Calculated properties

| Compound | Case | Theory | Remark | Result |
|---|---|---|---|---|
| unsupported 8-cation-layer (011) slab cleaved from ferroelectric o-Hf0.5Zr0.5O2 (Pca21) | polar axis c, Hf and Zr in alternate planes, 1×2 cell, with 3 × (OH⁻ added on the positive face and H⁺ added on the negative face) per 75 Å² cell | r2SCAN+rVV10 | not checked against measurements; it may have no barrier to the lower form; only metastable | average cation–OH bond length for 2-fold coordinated OH on the positive polar surface 2.25 Å; avg. Bader partial charge of OH (bound to 2 cations, positive polar surface) -0.72 e |
| unsupported (11-20) slab of corundum-type α-Al2O3 (space group R-3c) containing 6 cation layers | indexed on a 4.8 × 4.8 × 13.0 Å cell, with 4 H2O taken up on each face per 36 Å² cell | r2SCAN+rVV10 | not checked against measurements; some molecules are loosely bound and turn easily; sensitive to the arrangement of H | mean length of the bonds from μ_2-OH to cations on the lower-vacuum-level face 1.90 Å; mean q_Bader of OH bound to 2 cations (face with lower E_vac) -0.84 e; mean length of the bonds from μ_3-OH to cations on the lower-vacuum-level face 1.95 Å; mean q_Bader of OH bound to 3 cations (face with lower E_vac) -0.87 e; mean Bader charge of H2O bound to no cations (at the face with the lower vacuum level) -0.01 e; average bond length of 1-fold cation-coordinated H2O at the termination with the lower vacuum level 1.92 Å |
| unsupported 8-cation-layer (111) slab cleaved from ferroelectric o-ZrO2 (Pca21) | polar axis c, with 4 H2O taken up on each face per 46 Å² cell | r2SCAN+rVV10 | not checked against measurements | average cation–OH bond length for 2-fold coordinated OH on the positive polar surface 2.22 Å; avg. Bader partial charge of OH (bound to 2 cations, positive polar surface) -0.71 e; average cation–OH bond length for 3-fold coordinated OH on the positive polar surface 2.31 Å; avg. Bader partial charge of OH (bound to 3 cations, positive polar surface) -0.72 e; ⟨d(M–H2O)⟩ for H2O bound to 1 cation on the P+ face 2.40 Å; average Bader charge of H2O coordinated to 1 cation on the positively polarized surface -0.02 e |
| unsupported (001) thin film of β-phase (C2/m) Ga2O3 with a thickness of 6 cation layers | indexed on a 12.2 × 3.0 × 5.8 Å cell, 2×1 cell, with 2 HCl taken up on each face per 37 Å² cell | r2SCAN+rVV10 | not checked against measurements | mean surface M–(μ_2-OH) distance 1.92 Å; mean Bader charge q_B of surface OH species shared by 2 metal centres -0.66 e |
| substrate-free HfO2 film 5 cation layers thick, cut parallel to the (101) plane of the tetragonal P42/nmc crystal | indexed on a 3.6 × 3.6 × 5.2 Å cell, with 3 H2O taken up on each face per 45 Å² cell | r2SCAN+rVV10 | not checked against measurements; it may have no barrier to the lower form; only metastable | mean surface M–(μ_2-OH) distance 2.20 Å; mean Bader charge q_B of surface OH species shared by 2 metal centres -0.70 e; mean surface M–(μ_3-OH) distance 2.32 Å; mean Bader charge q_B of surface OH species shared by 3 metal centres -0.70 e; average metal–H2O bond length of surface μ_1-H2O 2.34 Å; avg. H2O Bader charge (at the surface, bound to 1 cation) 0.00 e |
| free-standing brookite TiO2(100) slab with 6 cation layers | indexed on a 9.2 × 5.4 × 5.1 Å cell, with 1 HCl taken up on each face per 28 Å² cell | r2SCAN+rVV10 | not checked against measurements | mean surface M–(μ_2-OH) distance 1.95 Å; mean Bader charge q_B of surface OH species shared by 2 metal centres -0.59 e |